Computed values

DFT (LDA) predicts that MnTiAsBi [P3m1] has a total magnetic moment per atom of 0.9 μB/atom.

optB88-vdW predicts that a two-dimensional (2D) nanosheet of HfZrSiGeTe8 (uniaxial ε = +2% along the shortest lattice translation) has an E_vac − E_CBM of 3.5 eV.

PBE0@PBE gives a two-dimensional (2D) nanosheet of WSSe (-1.6% in-plane biaxial strain) a calculated bandgap energy of 2.9 eV.

DFT (LDA) predicts that CuInSiO4 [I2_12_12_1] (remark: doubtful: it relaxed to a cell whose proportions differ from the given one's by over 8%) has a formation energy of -2.0 eV per atom.

DFT-PBE predicts that TiGeO4 [P-42_1m] has an average volume per atom of 10 Å3/atom.

DFT-PBE gives Pt2PdNiGe4 [Pm] a near-Fermi-level density of states (DOS, window half-width ≈ 0.2 eV) of 0.310 states/eV per atom.

GW (G0W0@PBE) gives PbGeO2 [Cmc2_1] a calculated minimum direct band gap of 2.026 eV.

DFT-HSE06 predicts that a two-dimensional (2D) nanosheet of GeBi2Se2Te2 (remark: doubtful) has an E_vac − E_CBM of 4.5 eV.

DFT-r2SCAN predicts that rock-salt CsBr [Fm-3m] has a CBM effective mass of 0.39 m₀.

r2SCAN+rVV10 predicts that a two-dimensional (2D) nanosheet of MoSeTe (+4.5% in-plane biaxial strain) (remark: doubtful) has a near-Fermi-level density of states (DOS, window half-width ≈ 0.2 eV) of 0.215 states/eV per atom.

PET-MAD-S 1.6+D3(BJ) (machine-learned potential) gives Al4Se3S [P3m1] (+1.6% biaxial strain in (0001), no Poisson relaxation) a total energy per atom referenced to zero strain of 4.941 meV per atom and a mean in-plane stress σ_∥ (positive = tensile) of 1.986 GPa.

PBE+U gives Tl2Ni2O3F2 [C2/m] a total magnetic moment per atom of 0.0 μB/atom.